Calculated properties

RPBE gives a silicon dangling bond back-bonded to three silicon atoms near the interface of HfO₂ with Si(001) (0.7 Å into the Si from interface 2, the lower (001) face of Si against HfO2, total charge 0, reaction: Si• + H2S → Si-SH + H) (remark: one path at one site in one model; a route with other bond changes is lower; the released atom ends up bonded, not free; the reactants have a lower arrangement; not checked against measurements) a forward barrier of 0.17 eV.

LAK on r2SCAN geometries predicts that a Ga atom (bonded to 4 O at 1.82 to 1.92 Å) in amorphous phase of In-Ga-Zn-O with 1:4:1 cation stoichiometry (quenched, defect-free, sample ID 7) (remark: such values missed their lab check; a learned potential made the glass) has a quadrupole coupling C_Q of ⁷¹Ga of 15.8 MHz.

r2SCAN on r2SCAN+rVV10 geometries predicts that a C atom (in C10H14IrO4; bonded to 3 H and C; C-C 1.50 Å; one of 2 alike) of the adsorbed product of the step O-H* + Ir(acac)3 → O-Ir(acac)2* + Hacac on hydroxylated α-Al₂O₃(0001) (15.3 bridging OH/nm²) (θ = 0.73 nm⁻²) (remark: the product may have lower forms) has a Bader charge of C (ground state) of -0.01 e, a Bader charge of C (with the core hole, counting its charge) of -1.13 e and an adsorbate's gain of Bader electrons with the core hole (which overstates the charge transfer) of 0.15.

r2SCAN molecular dynamics gives the Sb primary knock-on atom (PKA) in GaSb (No. 216) (144-atom simulation box at 0 K, 4 bonded Ga neighbours, knock-on along [-0.2 -1 -0.57] at 29° to the direction towards one of them, Ga atom 2.3 Å forward along the recoil axis and 1.3 Å off it) (remark: not checked against measurements) a threshold displacement energy (for any lasting damage) of 13.7 eV and a threshold displacement energy (for a Frenkel pair, not necessarily of the struck atom) of 13.7 eV.

rev-vdW-DF2 gives AlI₃ adsorbed on the mixed aluminum/rhodium-terminated (110) face of RhAl already carrying 15.8 aluminum adatoms per square nanometer (periodic surface cell of 1.01 square nanometres) (remark: the surface itself rearranges) a shortest bond from adsorbate Al to surface Al of 2.62 Å, a shortest bond from adsorbate I to surface Al of 2.75 Å and a longest Al-I bond length within the adsorbate of 2.85 Å.

HSE06 ΔSCF on r2SCAN+rVV10 geometries predicts that a surface Hf atom (bonded to 6 O, and to C of the adsorbate; 3.1 Å below the adsorbate-free surface's top heavy atom; one of 2 alike) beside intact adsorbed CH2 on amorphous HfO₂ with 6.7 OH groups/nm² (θ = 0.84 nm⁻²) (remark: its lab check passed, but had no case like this; one small patch, and a learned potential made the glass; its calibration, in a metal, may not carry over; at best metastable, as a reacted form is lower; a bond of the surface opens; less sure for a transition metal in a compound) has a core-level Hf 4f7/2 binding energy (from the vacuum level of the adsorbate-free surface, calibrated to one measured line) of 20.71 eV.

PBE0-D3(BJ)//ωB97X-D3(BJ) gives gaseous AuBr3 (name: gold tribromide) an adiabatic electron affinity of 4.34 eV.

transition-state theory with Eckart tunneling on ωB97M-V//ωB97X-D3(BJ) predicts that the gas-phase reaction RhCl₃ + PH₃ → Rh(PH₂)Cl₂ + HCl (remark: this method missed its lab check on rates; in ωB97M-V at 300 °C it's limited by collisions, so only an upper bound; a ground state's spin is unsure; needs a change of spin, so may be far slower; overstated, as the saddle lies below the reactants) has a log10 of the reaction probability per collision (100 °C, singlet path, high-pressure limit) of 0.0, a log10 of the reaction probability per collision (200 °C, singlet path, high-pressure limit) of 0.0, a log10 of the reaction probability per collision (300 °C, singlet path, high-pressure limit) of 0.0 and a log10 of the reaction probability per collision (400 °C, singlet path, high-pressure limit) of 0.0.